| crystal | case | functional | remark | result |
|---|---|---|---|---|
| amorphous SiO2 with 4.1 Si-CH3 per nm² | one impact of a neutral 25 eV Ar atom, incident along the normal, aimed at a point 0.1 Å from the highest Si atom, on a line that passes 1.28 Å from H 1.7 Å above the top and 1.40 Å from C 0.8 Å above the top, slab at 0 K, depths below the host's highest atom, negative above it | r²SCAN molecular dynamics | the total energy wasn't well conserved; one trajectory, not a mean; a learned potential made the glass | kinetic energy of the projectile (at 1.2 fs) 25.01 eV; kinetic energy of the projectile (at 7.1 fs) 24.94 eV; kinetic energy of the projectile (at 13 fs) 24.37 eV; kinetic energy of the projectile (at 19.1 fs) 22.29 eV; kinetic energy of the projectile (at 25.5 fs) 18.36 eV; kinetic energy of the projectile (at 34.3 fs) 7.98 eV |
| Ru at the Σ19 symmetric tilt grain boundary of bcc Mo with boundary plane (116) and tilt axis [1-10] | areal solute density 1/0.61 nm⁻² | r²SCAN | not checked against measurements | free-surface segregation energy from a substitutional site in bulk Mo (negative if bound) (solute at its most stable site on either fracture surface) -1.15 eV |
| [Sn(OH)₄(H₂O)₂](aq) + C₅H₈O₂ ⇌ [Sn(C₅H₇O₂)(OH)₃(H₂O)](aq) + 2 H₂O | ligand, in any protonation state: acetylacetonate | DLPNO-CCSD(T)/CBS//B3LYP-D4 plus ωB97M-V/SMD solvation with no outer waters | not checked against measurements, and ωB97M-V/SMD's mean absolute error on binding constants is 8.1 log units | log10 of the equilibrium constant at 25 °C 4.6 |
| 3C-SiC | Li at the C position | r²SCAN with HSE06 band edges | - | transition level above valence band (+2/+1) 1.63 eV; transition level below conduction band (+2/+1) 0.59 eV |
| the aqueous equilibrium [Ru(C4H5O6)(H2O)4]²⁺ ⇌ [Ru(C4H4O6)(H2O)4]⁺ + H⁺ | ligand, in any protonation state: L-tartrate | ωB97M-V/SMD//B3LYP-D4 with 12 explicit outer waters | this method missed its lab check; the method's mean absolute error on like measurements is 1.6 log units | pKa at 25 °C -1.4; standard Gibbs energy of reaction at 25 °C -7.8 kJ/mol |
| Cu self-diffusion along the Σ11 (113)[1-10] symmetric tilt grain boundary in fcc Cu | - | PBEsol | the same calculation in r2SCAN missed its lab check | formation energy of the Cu vacancy 1.10 eV; formation energy of the Cu self-interstitial 2.09 eV |
| amorphous indium-gallium oxide (1:2 In:Ga) | Ga atom (bonded to 4 O; 3.80 Å from the defect) at an O vacancy (charge +2; the missing O was bonded to 1 In and 2 Ga; nearest metals Ga at 1.8 Å, Ga at 2.2 Å, In at 2.7 Å, Ga at 3.5 Å and Ga at 3.5 Å) | LAK on r²SCAN geometries | such values missed their lab check; a learned potential made the glass; includes a lasting rearrangement of the glass | quadrupole coupling C_Q of ⁷¹Ga 15.5 MHz |
| clean β-Si₃N₄(0001) slab | N atom (bonded to H and 2 C, and to Si of the surface; donating an H bond to N) of intact adsorbed HNMe2, adsorption density 0.67 nm⁻² | r²SCAN ΔSCF on r²SCAN+rVV10 geometries | its lab check passed, but had no case like this; the surface is metastable, as it has a lower form | core-level N 1s binding energy (from the vacuum level of the adsorbate-free surface, calibrated to one measured line) 406.26 eV; core-level N 1s binding-energy shift (relative to the substrate's own line) 3.62 eV; initial-state part of the N 1s shift (relative to the substrate's own line) 2.96 eV; final-state (screening) part of the N 1s shift (relative to the substrate's own line) 0.66 eV |